Computed values

Compound & Space group & System & Functional & Remark & Result \\
\hline
Ta4Mo3 & P6/mmm & - & TPSS & - & density of states within about 0.2 eV of the Fermi energy 0.921 states/eV per atom \\
LuNi4Ga2Al & R-3m & biaxially strained by +0.5% in the (10-10) plane & SG4 & - & density of states within about 0.2 eV of the Fermi energy 0.483 states/eV per atom \\
Sr2Ir & Fm-3m & - & LDA & - & density of states within about 0.2 eV of the Fermi energy 0.854 states/eV per atom; mean Fermi velocity ⟨v_F⟩ 3.695 10⁵ m/s \\
RhCuPt3 & I4mm & - & HSE06 & - & density of states within about 0.2 eV of the Fermi energy 0.397 states/eV per atom \\
Hg4PbTe5 & R-3m & lattice fixed to that of Cd4PbTe5 & GGA-PBEsol & - & density of states within about 0.2 eV of the Fermi energy 0.497 states/eV per atom \\
Os4FeGa5 & P4/mmm & biaxially strained by -1.6% in the (110) plane & r²SCAN & - & density of states within about 0.2 eV of the Fermi energy 0.659 states/eV per atom; spin polarisation of the electronic states near the Fermi level -17.78 %; largest local magnetic moment (spin contribution) 2.096 μ_B \\
RhNiCuAl2 & P3m1 & at 3 GPa & GGA-PBEsol & - & density of states within about 0.2 eV of the Fermi energy 0.472 states/eV per atom \\
MoAg2Co & Cmcm & - & GGA-PBEsol & - & density of states within about 0.2 eV of the Fermi energy 1.125 states/eV per atom \\
YbPt5 & P6/mmm & - & AM05 & doubtful: the average over energy may be far from the value at the Fermi level itself, and can even change the other way & density of states within about 0.2 eV of the Fermi energy 3.466 states/eV per atom \\
Sr3PtAl2InGe2 & Amm2 & lattice fixed to that of Sr3PtAl2InSn2 & GGA-PBEsol & - & density of states within about 0.2 eV of the Fermi energy 0.440 states/eV per atom \\
Ba2PdNiSb2 & P-6m2 & - & WC & - & density of states within about 0.2 eV of the Fermi energy 0.910 states/eV per atom; largest local magnetic moment (spin contribution) 0.000 μ_B \\
Ag7Ga2 & P-3m1 & +2% uniaxial strain parallel to [0001] & HSE06 & - & density of states within about 0.2 eV of the Fermi energy 0.224 states/eV per atom \\
ordered BaZn3.5Cd0.5 & P-4m2 & -2% uniaxial strain parallel to [110] & r²SCAN & - & density of states within about 0.2 eV of the Fermi energy 0.646 states/eV per atom; E_strain 0.029 meV atom⁻¹; uniaxial stress (+ tensile, − compressive) -0.163 GPa \\
Co3Pd2 & P4/mmm & - & vdW-DF-cx & - & density of states within about 0.2 eV of the Fermi energy 1.250 states/eV per atom; spin polarisation of the electronic states near the Fermi level -74.84 %; largest local magnetic moment (spin contribution) 1.885 μ_B \\
ZrNiAgSi2 & I-4m2 & - & HSE06 & - & density of states within about 0.2 eV of the Fermi energy 0.236 states/eV per atom; G_H 72.67 GPa; modulus of elasticity (Hill average) 188.8 GPa; elastic tensor component C11 220.8 GPa; elastic tensor component C12 119.2 GPa; elastic tensor component C13 118.3 GPa \\
Sc2Zn5In & Amm2 & - & WC & - & density of states within about 0.2 eV of the Fermi energy 0.473 states/eV per atom \\